Calculated properties

Task: estimate the r2SCAN result for Hf3S4 [P63/m].
Answer: volume per atom 21.7 Å^3/atom